{"formula": "BiVS₄", "sg": "P2/m, No. 10", "case": "in the BiVSe₄ lattice", "xc": "LDA", "magnetic moment [μ_B/atom]": 0.0}